Computed values

Compound & Symmetry & Case & Method & Remark & Result & measured \\
\hline
triclinic CsP$_{3}$O$_{8}$ & P1 & start: r²SCAN & G0W0 from r2SCAN & - & least direct gap by G0W0 from r2SCAN 9.00 eV; excess of the least direct gap over the band gap by G0W0 from r2SCAN 0.04 eV & - \\
hexagonal KFeSiO$_{4}$ & P6$_{3}$ & - & DFT (PBE) & - & largest atomic moment 3.56 μB; magnetisation 0.00 T; lead of parallel spins over the best other order -26 meV per magnetic atom & - \\
cubic U$_{4}$Ru$_{7}$Ge$_{6}$ & Im$\bar{3}$m & - & r2SCAN meta-GGA & - & magnetic moment 0.39 μB/atom & - \\
rhombohedral SrCeN$_{2}$ & R$\bar{3}$m & - & HSE06 hybrid DFT & - & calculated band gap 2.12 eV & - \\
trigonal CoF$_{2}$ & P$\bar{3}$m1 & - & r2SCAN meta-GGA & - & density 4.67 g/cm³; energy above competing phases 50 meV/atom; cohesive energy 4.36 eV/atom & CoF2 (P42/mnm): cohesive energy 4.37 eV per atom (heats of formation); CoF2 (tetragonal, P42/mnm): density 4.46 g/cm³ \\
orthorhombic OsGaAl & Fdd2 & - & DFT (PBE) & - & volume 14.3 Å³/atom & - \\
trigonal Ba$_{3}$Cr$_{3}$N$_{8}$ & P3m1 & - & r2SCAN meta-GGA & - & magnetic moment 0.00 μB/atom & - \\
orthorhombic Cs$_{2}$V$_{2}$HBr$_{5}$ & Ama2 & - & r2SCAN+U & - & formation energy -1.39 eV/atom & - \\
hexagonal ScZnGa & P6$_{3}$/mmc & - & r2SCAN meta-GGA & - & density 5.76 g/cm³; cohesive energy 3.36 eV/atom; states at Fermi level 0.58 per eV per atom & - \\
monoclinic Li$_{2}$YBiI$_{6}$ & P2$_{1}$/m & - & HSE06 hybrid DFT & - & calculated least direct gap 1.68 eV & - \\
MgAl$_{2}$O$_{4}$ spinel & Fd$\bar{3}$m & - & DFT (PBE) & - & density 3.47 g/cm³; energy above competing phases -45 meV/atom; cohesive energy 5.93 eV/atom & density 3.582 g/cm³ (spinel, 299 K, X-ray cell volume), cohesive energy 6.101 eV per atom \\
tetragonal NaBa$_{2}$CuO$_{3}$ & P4/mmm & - & DFT (PBE) & - & density 4.94 g/cm³; energy above competing phases 9 meV/atom; cohesive energy 4.39 eV/atom & - \\
rhombohedral BaMn(CO$_{3}$)$_{2}$ & R$\bar{3}$ & - & r2SCAN meta-GGA & - & largest atomic moment 4.23 μB; magnetisation 0.00 T; lead of parallel spins over the best other order -13 meV per magnetic atom & - \\
monoclinic Th$_{3}$PaAl$_{4}$ & Pm & - & r2SCAN meta-GGA & the magnetic order is undecided & magnetic moment 0.00 μB/atom & - \\
cubic VCl$_{2}$ & Fd$\bar{3}$m & - & r2SCAN+U & - & largest atomic moment 2.49 μB; magnetisation 0.00 T; lead of parallel spins over the best other order -25 meV per magnetic atom & - \\
trigonal Li$_{5}$CuS$_{3}$ & P3m1 & - & PBEsol, quasi-harmonic to first order & - & mean linear thermal expansion at 300 K by PBEsol 24.7 10⁻⁶/K; mean Grüneisen parameter at 300 K by PBEsol 1.50 & - \\